DFT results

[transition-state theory on ωB97M(2)//PBE0-D3(BJ) with Lindemann falloff] gas-phase reaction MoO2(acac)2 → MoO2(CH3C(O)CHC(CH2)O) + Hacac, Hacac: acetylacetone (enol), acac: acetylacetonate (remark: the same calculation in ωB97M-V missed its lab check on main-group rates; the saddle lies below the separated products): log10(k/s⁻¹) at 300 °C and 100 Pa N2 = -4.5
[r2SCAN + T-matrix and Boltzmann transport] c-boron nitride, hydrogen substitutional on nitrogen (H_N), 1×10²⁰ cm⁻³ defects in the -2 charge state, H displaced on relaxation into an interstitial–vacancy-like pair, without phonon–carrier scattering (remark: this method missed its lab check on dopants that give free carriers; the defect's scattering is probably a little low): average inverse phonon lifetime due to defects at 3 THz = 0.47 ns⁻¹, average inverse phonon lifetime due to defects at 4 THz = 1.6 ns⁻¹, average inverse phonon lifetime due to defects at 6 THz = 8.7 ns⁻¹, average inverse phonon lifetime due to defects at 8 THz = 30 ns⁻¹, average inverse phonon lifetime due to defects at 12 THz = 140 ns⁻¹, average inverse phonon lifetime due to defects at 16 THz = 160 ns⁻¹
[harmonic transition-state theory on r2SCAN+rVV10//rev-vdW-DF2] CH3CHC(ads) → CH2CHC(ads) + H(ads) on hexagonal MoSi2(10-11) (Si termination) (remark: the same calculation in rev-vdW-DF2 missed its lab check on barriers; the surface itself rearranges): log10 of the rate constant of the forward reaction in s⁻¹ at 200 °C = -1.2, log10 of the rate constant of the forward reaction in s⁻¹ at 300 °C = 1.3, log10 of the rate constant of the forward reaction in s⁻¹ at 400 °C = 3.0, log10 of the site-normalized backward rate constant in s⁻¹ at unit coverages, 300 °C = 1.0
[scalar-relativistic ωB97M-V] neutral Zn atom interacting with a neutral Bi atom in vacuum, lowest-energy electronic solution found, vs. two non-interacting atoms (remark: not checked against measurements): E_int at R = 0.35 Å = 8671.1 eV, E_int at R = 0.4 Å = 5976.1 eV, E_int at R = 0.45 Å = 4235.2 eV, E_int at R = 0.5 Å = 3033.9 eV, E_int at R = 0.6 Å = 1604.6 eV, E_int at R = 0.7 Å = 909.9 eV
[PBEsol] TiO2 (rutile), (110) film at +0.5% biaxial strain, space group Ima2, the ideal rutile cell's axes a ≤ b (remark: the same calculation in PBEsol on the r2SCAN+rVV10 structure missed its lab check): high-frequency dielectric constant along a = 7.22, ε_∞ along b = 7.22, c-axis electronic dielectric constant = 8.75
[PBEsol ΔSCF on r2SCAN+rVV10 geometries] gaseous (tert-butylimido)tris(dimethylamido)tantalum (Ta(NtBu)(NMe2)3), C atom (bonded to N and 3 C), free molecule (remark: its lab check passed, but lacked some of these elements): binding energy E_b of the carbon 1s level with respect to the vacuum level on a scale anchored to one measured peak = 291.01 eV, C 1s binding energy shift relative to C bonded to 4 H in gas-phase CH4 = 0.17 eV
[B2GP-PLYP-D3(BJ)//ωB97X-D3(BJ)] gas-phase dissociative electron attachment e⁻ + SnCpCl3 → SnCl3⁻ + Cp (remark: not checked against measurements): thermochemical onset at 0 K = -1.80 eV
[RPBE//rev-vdW-DF2] CCOH adsorbed on the Rh(211) surface (remark: the same calculation in rev-vdW-DF2 missed its lab check): ΔE_f (vs. CH4(g), H2O(g), H2(g)) = 3.03 eV
[a mean-field microkinetic model on optB88-vdW//rev-vdW-DF2 (worse than guessing on published processes)] NiSi2 ALD (thermal, substrate: Si-terminated NiSi2(111), pulse 1: NiCp(allyl), pulse 2: SiH2Cl2), doses: 10 Pa for 2 s then 100 Pa for 10 s, with 5 s purges (remark: this model missed its lab check; growth from the precursor alone may be false; the model has no sink for the precursor's carbon, so any that stays limits growth; some by-products' volatility is assumed; saturation is unsure, as dense layers rebuild the surface; no growth of NiSi2, with solid C favoured; that may be false, as this functional puts deposition too far uphill; not yet steady): net Ni growth per cycle at 400 °C = 0.14 atoms/nm², net Si growth per cycle at 400 °C = 0.067 atoms/nm²
[PBEsol] ilmenite modification of BaZrO3, under stress-free conditions (remark: not checked against measurements; the ilmenite-type cell's phonons weren't tested): excess energy over the perovskite form = 555.5 meV per formula unit
[CCSD(T)//ωB97X-D3(BJ)] the gas-phase dissociation Hdmae → (CH3)2NCH2CH2 + OH, parent molecule: 2-dimethylaminoethanol (remark: not checked against measurements): bond strength (BDE, 0 K) = 4.06 eV
[rev-vdW-DF2] β-Si3N4(0001) with surface densities of 6.0 nm⁻² for NH2 and 6.0 nm⁻² for NH, band of the antisymmetric C-H stretch of CH3 bonded to N (the lower in wavenumber of 2 such; 3 modes per cell) at the reacting site after the step N-H* + Hf(NMe2)4 → N-Hf(NMe2)3* + HNMe2, supercell cross-section 1.5 nm² (remark: not checked against measurements; the product may have lower forms): surface-normal component of the infrared intensity per cell = 15 km/mol
[HSE06] O vacancy in a stack of amorphous Al2O3 sandwiched between TiN(001) electrodes, in amorphous Al2O3, 3.8 Å from the outermost electrode layer at interface 1, site with 3 Al nearest neighbours, areal density 8.6×10¹³ cm⁻² (remark: one site in one model; includes a wider rearrangement of the stack; another form of the defect shifts it differently; only its sign was checked against measurements): change in electron barrier height, ΔΦ_B,n (positive = higher EWF) = 1.03 eV
[HSE06+D3(BJ)] O-Al2 dangling bond near the amorphous-Al2O3/monolayer-MoS2 heterointerface, 1.2 Å from interface 1 on the amorphous Al2O3 side (remark: one site in one model; the defect moves or rebonds away from this site; includes a wider rearrangement of the stack; not converged with the cell's size; its depth differs with its charge; this method missed its lab check): defect level (+1/-1) above the valence band edge of monolayer MoS2 = 0.77 eV, transition level below conduction band of monolayer MoS2 (+1/-1) = 1.35 eV, ε(+1/-1) − E_VBM, a-Al2O3 = 1.36 eV, separation between the amorphous Al2O3 conduction-band edge and the +1/-1 trap level, E_C − E_t = 4.08 eV
[LC-ωPBE-D3(BJ)/SMD//B3LYP-D4] oxidation of the Si-Si bond in the SiGe cluster model SiH(GeH3)2-SiH3 by aqueous H2O2, one-step oxidation, [etchant] = 1 M, 3 extra explicit H2O (remark: this method missed its lab check): ΔG_RC relative to isolated reactants (T = 25 °C) = 27.8 kJ mol⁻¹, Gibbs energy of the transition state relative to the separated reactants (2 Si-O bonds form, Si-Si breaks, O-O breaks and 4 H transfers, 25 °C) = 153.2 kJ/mol, relative Gibbs energy of the post-reaction complex (25 °C, separated reactants as zero) = -445.9 kJ mol⁻¹
[PBEsol ΔSCF on HSE06 geometries] structural model 3 of SiO2 on (001)-oriented Si, Si atom (bonded to 3 Si at 2.34 to 2.35 Å; 0.0 Å from the defect's centre; 0.7 Å into the Si from the interface) at a Si dangling bond (backed by three Si, a model of the Pb1 centre) (charge -1; 0.7 Å into the Si from the interface) in a stack (remark: atoms' shifts narrowly missed their lab check; one small model of the interface; the frozen core made Si's shifts 12% too large in test molecules): Si 2p CLS vs. the average BE inside defect-free Si = -1.45 eV, Si 2p initial-state shift with respect to the average binding energy in the interior of the silicon without the defect = -1.50 eV, final-state relaxation part of the Si 2p chemical shift vs. the average line inside defect-free silicon = 0.05 eV